r²SCAN run on PrEr3S6 (P2_1/m, #11) finished: hole mass 3° off [10−1] = 0.35 m_0, hole effective mass along the b axis = 1.4 m_0, hole mass 5° off [101] = 1.9 m_0
r2SCAN+rVV10 run on Cs2RbPa3S8 (P1, #1) finished: net magnetic moment μ = 0.1 Bohr magnetons per atom
r2SCAN+U+rVV10 run on MnGe2Br6 (C2/m, #12) finished: max. atomic-sphere spin moment ms = 4.56 μB
r2SCAN+rVV10 run on C10H10B2N4 (P2_1/m, #11) finished: electron effective mass along b = 3.1 m_0, electron effective mass along a direction 14° from the reciprocal axis c* = 6.8 m_0, effective mass mn* for electrons 14° away from the a axis = 38 m_0
HSE run on CoTiWO6 (P-31c, #163) finished: computed Eg = 3.6 eV
r²SCAN run on HfCuAu2 (Pmmn, #59) finished: electronic density of states N(EF) with SO coupling = 0.39 per eV per atom
r2SCAN with spin–orbit coupling run on Sr2TeS (P63/mmc) finished: spin-orbit-induced spin splitting in the valence band = 0.00 meV, k-linear spin-splitting coefficient of the valence band = 0.00 eV Å, conduction-band spin splitting = 0.00 meV, SOC-induced spin-splitting parameter α (conduction band) = 0.00 eV Å
r²SCAN run on ScPd6Si4 (P-6m2, #187) finished: product of resistivity and electron mean free path along the least favourable axis = 29.4 ×10⁻¹⁶ Ω m²